Simulation summary

Compound, Space group, System, Functional, Remark, Result
CuPd8La3, Cm, "neutral lanthanum vacancy (next to 4 La and 12 Pd), supercell size: 36 atoms", HSE06, -, mean density of states in a window of roughly ±0.4 eV centred on E_F 0.319 states/eV per atom
V2Ti2N, P4/mmm, -, HSE06, -, mean density of states in a window of roughly ±0.4 eV centred on E_F 0.542 states/eV per atom; Voigt–Reuss–Hill shear modulus 103.1 GPa; E_VRH 266.8 GPa; ν_VRH 0.294; longitudinal acoustic velocity (polycrystalline average) 8.059 km/s; polycrystalline transverse sound velocity 4.356 km/s
PuRu3C, Pm-3m, -, BLYP, -, mean density of states in a window of roughly ±0.4 eV centred on E_F 1.618 states/eV per atom; spin polarization near the Fermi level 72.18 %; highest spin moment of any atom 4.485 Bohr magnetons
Zr5Te6, P-3m1, "Pb substituting for Zr (site 4 of 4), 1 in 15", HSE12, -, mean density of states in a window of roughly ±0.4 eV centred on E_F 0.367 states/eV per atom
Zr4Sn2CN, P-3m1, "neutral Sn-on-Zr antisite (next to 3 C), 32-atom cell", HISS, -, mean density of states in a window of roughly ±0.4 eV centred on E_F 0.332 states/eV per atom
Hf6C5O, C2/m, "neutral carbon vacancy (site 2 of 3), supercell size: 36 atoms", PBEsol, -, mean density of states in a window of roughly ±0.4 eV centred on E_F 0.209 states/eV per atom
PtSi2, Fm-3m, "zinc-for-platinum substitution, site fraction 1/16", r2SCAN+SOC, -, mean density of states in a window of roughly ±0.4 eV centred on E_F 0.300 states/eV per atom
RuPt4Cu2Al, P4/mmm, -, SOGGA, -, mean density of states in a window of roughly ±0.4 eV centred on E_F 0.967 states/eV per atom
ScAg5, P4/mmm, "Cd substituting for Ag (next to 10 Ag), 1 in 20", HSE06, -, mean density of states in a window of roughly ±0.4 eV centred on E_F 0.352 states/eV per atom
MoVS3Se, Pmm2, "neutral V vacancy (next to 2 S and 4 Se), 24-atom cell", r2SCAN+D3(BJ), -, mean density of states in a window of roughly ±0.4 eV centred on E_F 0.528 states/eV per atom
Ni3Fe2Mn2, R3m, "rhenium-for-manganese substitution (next to 6 Mn and 6 Ni), doped with 12.5% rhenium", r²SCAN, doubtful, mean density of states in a window of roughly ±0.4 eV centred on E_F 0.795 states/eV per atom; spin polarization near the Fermi level -45.24 %; cell spin magnetic moment 53.38 Bohr magnetons; highest spin moment of any atom 3.496 Bohr magnetons
Ni4IrNb, F-43m, "neutral niobium vacancy, supercell size: 24 atoms", PBEsol, -, mean density of states in a window of roughly ±0.4 eV centred on E_F 1.424 states/eV per atom; spin polarization near the Fermi level -13.93 %; cell spin magnetic moment 4.316 Bohr magnetons; highest spin moment of any atom 0.250 Bohr magnetons
V2Nb2ZrHf3N8, P1, -, r2SCAN+rVV10, -, mean density of states in a window of roughly ±0.4 eV centred on E_F 0.246 states/eV per atom
VTiTa3C5, I4mm, "neutral tantalum vacancy (site 3 of 3), supercell size: 50 atoms", r²SCAN, -, mean density of states in a window of roughly ±0.4 eV centred on E_F 0.311 states/eV per atom
Mg3AuAg2, P-3m1, "neutral Mg vacancy (next to 7 Ag and 1 Au), 36-atom cell", r2SCAN+SOC, -, mean density of states in a window of roughly ±0.4 eV centred on E_F 0.272 states/eV per atom
InGa2AsSb2, P3m1, "Sn substituting for Sb (next to 1 Ga and 3 In), 1 in 8", r²SCAN, -, mean density of states in a window of roughly ±0.4 eV centred on E_F 0.110 states/eV per atom
GaTi2C MAX phase, -, "bismuth-for-titanium substitution, site fraction 1/16", r2SCAN+SOC, -, mean density of states in a window of roughly ±0.4 eV centred on E_F 0.375 states/eV per atom
IrSc2, Fd-3m, "ruthenium-for-iridium substitution, site fraction 1/8", TM, -, mean density of states in a window of roughly ±0.4 eV centred on E_F 0.815 states/eV per atom
B2 YbZn, Pm-3m, -, HSE06, -, mean density of states in a window of roughly ±0.4 eV centred on E_F 0.552 states/eV per atom
Ga2IrHf5, Fmmm, "neutral hafnium vacancy (6-fold site), supercell size: 32 atoms", HSE06, -, mean density of states in a window of roughly ±0.4 eV centred on E_F 0.688 states/eV per atom
W2TaS6, Cm, "phosphorus-for-sulfur substitution (site 1 of 6), site fraction 1/30", HSE12, "doubtful: the average over energy may be far from the value at the Fermi level itself, and can even change the other way", mean density of states in a window of roughly ±0.4 eV centred on E_F 0.190 states/eV per atom
Zn6Ca5Sr, C2/m, -, rev-vdW-DF2, -, mean density of states in a window of roughly ±0.4 eV centred on E_F 0.668 states/eV per atom
PtCo2Nb, P4/mmm, "neutral niobium-on-platinum antisite defect, supercell size: 32 atoms", BEEF-vdW, -, mean density of states in a window of roughly ±0.4 eV centred on E_F 0.750 states/eV per atom; spin polarization near the Fermi level -15.87 %; cell spin magnetic moment 5 Bohr magnetons; highest spin moment of any atom 0.456 Bohr magnetons
K4W2OCl10, Fmmm, "Br substituting for Cl (3-fold site), 1 in 20", HSEsol, "doubtful: the cells may differ in a second way, such as a distortion that only some of them made, so their differences needn't come from the stated change", mean density of states in a window of roughly ±0.4 eV centred on E_F 0.274 states/eV per atom